{"compound": "α-cristobalite SiO2(101) with 2.4 OSiMe3 and 2.4 OH per nm²", "system": "S atom (bonded to C and Si of the surface) of reacted atomic S (turned into CH3S (with CH3 from the slab, on Si)), coverage 0.61 per nm²", "method": "PBEsol ΔSCF on r2SCAN+rVV10 geometries", "remark": "not checked against measurements; one of several forms of this termination; other products may be lower", "core-level S 2p3/2 binding-energy shift (relative to S bonded to 2 H in gaseous H2S) [eV]": -2.97}
{"compound": "amorphous HfO2 with 6.7 OH groups/nm²", "system": "S atom (in a molecule with no bond to the surface; bonded to 2 C) of intact adsorbed thiophene, adsorption density 0.84 nm⁻²", "method": "HSE06 ΔSCF on r2SCAN+rVV10 geometries", "remark": "not checked against measurements; one small patch, and a learned potential made the glass", "core-level S 2p3/2 binding-energy shift (relative to S bonded to 2 C in gaseous thiophene) [eV]": -0.94}
{"compound": "bare Co(0001)", "system": "S atom (bonded to H and C, and to 2 Co of the surface) of intact adsorbed BuSH, coverage 1.19 per nm²", "method": "PBEsol ΔSCF on r2SCAN+rVV10 geometries", "remark": "not checked against measurements; at best metastable, as a reacted form is lower", "core-level S 2p3/2 binding-energy shift (relative to S bonded to H and C in gaseous BuSH, after adding the adsorbate-free surface's work function) [eV]": -0.21}
{"compound": "gaseous sulfuryl chloride (SO2Cl2)", "system": "S atom (bonded to 2 O and 2 Cl), free molecule", "method": "CCSD(T) with a fixed core hole on r2SCAN+rVV10 geometries", "core-level S 2p3/2 binding-energy shift (relative to S bonded to 2 H in gaseous H2S) [eV]": 5.85}